| Compound | Symmetry | System | Functional | Computed largest gap near EF [eV] | Computed energy separation between the highest filled and lowest empty states [eV] |
|---|---|---|---|---|---|
| Be1 Cd1 S4 Zn2 | Cm | - | HSE06 | 3.183 | 3.183 |
| O8 Pb1 Zr3 | I-42m | neutral native Pb interstitial, 24-atom cell | Hartree-Fock | 9.255 | 9.255 |
| Ba2 F4 O3 W1 | Cc | - | DSH | 7.425 | 7.425 |
| O8 Si1 Sn6 | I-4m2 | Te dopant on a Sn site, 1 in 12 | GGA-PBEsol | 0.550 | 0.550 |